Computed values

In2GaAlTe4 (I-42m, #121), (100) surface plane, thickness t = 4.1 Å / HISS (remark: doubtful: it includes the strain energy of another functional's geometry) / specific surface energy 0.21 J/m2
SrSiAs2 (I-42d, #122), (110) surface plane, thickness t = 5.0 Å / PET-OMAD-S (machine-learned potential) / specific surface energy 0.54 J/m2
TaW2Mo4 (Cm, #8), (010) surface plane, thickness t = 7.9 Å / HSE06 (remark: doubtful: it includes the strain energy of another functional's geometry) / specific surface energy 3.95 J/m2
La3In2 (Immm, #71), (010) surface plane, thickness t = 7.4 Å / r2SCAN / specific surface energy 0.97 J/m2
MgNb2S4 (Pnnm, #58), (001) surface plane, thickness t = 6.7 Å / PBEsol / specific surface energy 1.66 J/m2
Mg2LaZn2 (I4/mmm, #139), (100) surface plane, thickness t = 6.5 Å / PET-OMat-S (machine-learned potential) / specific surface energy 0.80 J/m2
Pd4Ag5 (I4/mmm, #139), (001) surface plane, thickness t = 7.9 Å / LDA (remark: doubtful: it includes the strain energy of another functional's geometry) / specific surface energy 1.77 J/m2
YSc2Sb3 (I4/mmm), (100) surface, 4.2 Å film / PBEsol / specific surface energy 0.98 J/m2